First-principles data

At the HISS level, O vacancy with added N near the amorphous Al₂O₃/amorphous InGaZnO₄ interface (distance from interface 2 into the amorphous Al₂O₃: 0.4 Å) (remark: one site in one model; shallow levels aren't counted; includes a wider rearrangement of the stack) shows an equilibrium trap charge state with EF at Ev of a-InGaZnO₄ of 4 e and a stable charge state at the CBM of amorphous InGaZnO₄ of -1 e.

According to rev-vdW-DF2, the reaction Ru(C6H6)(chd)(g) + 31 O3(g) → Ru(s) + 12 CO2(g) + 31 O2(g) + 7 H2O(g) (chd: 1,3-cyclohexadiene) (remark: this method missed its lab check, putting depositions too far uphill) has an electronic energy of reaction of -105.84 eV, a Gibbs free energy of reaction at 200 °C and 1 bar partial pressure of each gas of -117.83 eV, a Gibbs free energy of reaction at 300 °C and 1 bar partial pressure of each gas of -120.45 eV and a Gibbs free energy of reaction at 400 °C and 1 bar partial pressure of each gas of -123.00 eV.

According to BEEF-vdW on rescaled rev-vdW-DF2 geometries, Ag in place of one Si atom 1.5 Å below the Si-terminated IrSi(011) surface (axes b < a < c) (remark: the same calculation in rev-vdW-DF2 missed its lab check on pure metals; metastable, as the impurity lies lower away from the site) has an Ag_Si defect formation energy with chemical potentials from solid Ag and solid Si of 3.49 eV.

At the RPBE level, pseudomorphic Ir/Al(110) (remark: the same calculation in r2SCAN+rVV10 missed its lab check on wetting; the first layer mixes with or tears the substrate; a form with a torn or sheared substrate is lower) shows an incremental formation energy per atom of layer 3 vs. unstrained bulk metal of -0.21 eV and an energy to add 2 monolayers together from the unstrained bulk metal, per cell with one atom in each of 0.11 eV.

According to r2SCAN, an O vacancy (charge +1; the missing O was bonded to 2 In and 2 Zn; nearest metals Zn at 1.9 Å, In at 2.0 Å, In at 2.1 Å, Zn at 2.3 Å and Zn at 3.1 Å) in a-In-Zn-O (cation ratio In:Zn = 1:1) (remark: not checked against measurements; a learned potential made the glass; it may ionize in a larger cell; this form is never the stable one in HSE06) has a standard deviation of the full EPR spectrum due to In, Ga and H hyperfine splittings of 123.0 mT, an rms width of the whole ESR spectrum from In, Ga and H hyperfine coupling with the dominant nucleus omitted of 45.5 mT and a spin participation ratio (as a fraction of a cell of about 160 atoms) of 0.110.

At the one-shot HSE06 on r²SCAN+rVV10 orbitals and geometries level, a vacuum-separated HfO₂ (101) slab containing 8 cation planes and constructed from the nonpolar orthorhombic structure (space group Pbcn) (Miller indices referred to a 4.9 × 5.7 × 5.2 Å cell, 3 H₂O adsorbed per 41 Å² surface cell on each side) (remark: not checked against measurements; sensitive to the arrangement of H; the k-mesh can miss a band edge) shows an EA (bulk band edge, mean of both faces) of 1.03 eV.

According to HSE06, an O vacancy with added 2 H near the interface of amorphous SiO2 on amorphous InGaZnO4 (model 2) (1.7 Å into the amorphous SiO2 from interface 1) (remark: one site in one model; a metastable level; the passivant doesn't stay bonded at the defect; includes a wider rearrangement of the stack; its depth differs with its charge; this method missed its lab check) has a trap energy ET − EV for the +3/+2 transition, with respect to the a-InGaZnO₄ valence band of 0.28 eV and a trap energy ET − EV for the +2/0 transition, with respect to the a-InGaZnO₄ valence band of 2.13 eV.

According to rev-vdW-DF2, Sn at the coincidence interface of Cu(111) with two sheets of graphene (1 solute atom/0.66 nm², supercell matching 12:13 surface cells, rotation θ = 16.1°, ε(graphene) = -1.5%, -1.5%) (remark: not checked against measurements; an idealized interface, with no sites tried inside the graphene) has a segregation energy at the most stable site, relative to a substitutional site in bulk Cu (negative = favorable segregation) of -1.08 eV.

At the PBEsol ΔSCF on r²SCAN+rVV10 geometries level, a C atom (in C6H17HfN2O2; bonded to 3 H and C; one of 2 alike) of the adsorbed product of the step O-Hf(NEtMe)3* + H2O2 → O-Hf(NEtMe)2(OOH)* + HNEtMe (earlier: Hf(NEtMe)4 binds at O-H and loses NEtMe as HNEtMe) on silanol-terminated SiO₂ (α-cristobalite, (101) face) with 4.9 single ≡Si–OH sites per nm² (coverage 0.61 × 10¹⁴ cm⁻²) (remark: not checked against measurements; the product may have lower forms) shows a C 1s core-level shift (CLS) relative to the C atom with 3 H and one C as nearest neighbors in the free Hf(NEtMe)4 molecule of -0.38 eV.

According to PBE0-D3(BJ)//ωB97X-D3(BJ), H atom loss on electron ionization of gaseous H₃PO₃ leaving a rearranged HOPHO₂⁺ cation and 2 free electrons (parent molecule: phosphonic acid) (remark: not checked against measurements) has a minimum energy thermochemically required for the reaction at 0 K of 11.92 eV.

At the PBE0-D3(BJ) level, the gas-phase reaction Si(OH)(OtBu)3 → Si(OH)2(OtBu)2 + Me2C=CH2 (remark: not checked against measurements) shows a Δ‡H at 298 K (one step) of 223.7 kJ/mol and an entropy of activation at 298 K and 1 bar (one step) of 12 J/(mol K).

According to LC-ωPBE-D3(BJ)/SMD//B3LYP-D4, the aqueous cleavage of the B-N bond of B(OH)2-NHB(NH2)2 (a cluster model of boron nitride) by HF with H3O⁺ (microsolvated by 3 additional H2O, c(preassociated etchant) = 1 mol/L, associative path) (remark: this method missed its lab check; the change with temperature is unreliable) has a base-10 logarithm of the per-bond Eyring rate in s⁻¹ at 80 °C and a pre-associated etchant concentration of 1 mol L⁻¹ of 6.7.